Computed values

ordered W0.5Mo0.5O3 (space group #35), initial structure: Cmm2, variant 1
functional: DFT-PBE
remark: doubtful: it includes the strain energy of another functional's geometry
E_f: -2.04 eV per atom

Ag3Cu2NiSn2 (space group Pmm2)
functional: DFT-PBE
remark: doubtful: it includes the strain energy of another functional's geometry
E_f: 0.07 eV per atom

tetragonal γ-LiAlO2
functional: MACE-MPA-0 (machine-learned potential)
E_f: -2.87 eV per atom
experimental value: formation enthalpy = -1188.7 kJ/mol (γ, 298.15 K, solution calorimetry)

ordered Zr0.5Ti0.5S1.5Se0.5 (space group #156)
functional: r2SCAN+D3(BJ)
E_f: -1.61 eV per atom

CrRuPt2Cd2 (space group #160)
functional: RPBE
remark: doubtful: it includes the strain energy of another functional's geometry
E_f: 0.26 eV per atom

Co2FeNbO6 (space group #14)
functional: PBE+U
E_f: -1.95 eV per atom

AlBP2 (space group P-3m1)
functional: r2SCAN+rVV10
remark: doubtful: it includes the strain energy of another functional's geometry
E_f: 0.06 eV per atom

NbPtS2Se2 (space group #12)
functional: rev-vdW-DF2
E_f: -0.58 eV per atom

Sc4AlInN6 (space group #12)
functional: DFT-PBE
remark: doubtful: it includes the strain energy of another functional's geometry
E_f: -1.33 eV per atom

Li4VH4 (space group I4/m)
functional: DFT-PBEsol
remark: not the ground state
E_f: -0.19 eV per atom

Na5LiS6 (space group #38)
functional: DFT-r2SCAN
remark: doubtful: it includes the strain energy of another functional's geometry
E_f: -1.01 eV per atom

ordered CsGeCl1.5Br1.5 (space group #115)
functional: PET-OMAD-S (machine-learned potential)
E_f: -1.31 eV per atom

ordered Hf0.25Zr0.5Ti0.25Si (space group #6)
functional: PET-OMat-S (machine-learned potential)
E_f: -0.85 eV per atom

Er2MnC4 (space group Ibam)
functional: DFT-PBE
E_f: -0.28 eV per atom

HfPtS2Se2 (space group #156)
functional: DFT-PBE
remark: doubtful: it includes the strain energy of another functional's geometry
E_f: -0.99 eV per atom

BaPbTiO4 (space group #107)
functional: DFT-r2SCAN
E_f: -2.71 eV per atom